* Fe2PtNi in Pmmm: DFT-PBEsol d_max from Pt to its first coordination shell 2.618 angstrom
* platinum palladium nickel silicide (Pt2PdNiSi4) in No. 6, at p = 16 GPa: DFT-PBE d_max from Pt to its first coordination shell 2.808 angstrom, relative volume change -7.574 %